First-principles data

At the r2SCAN meta-GGA level, LuOF in No. 166 shows a volume of 12.5 Å³/atom.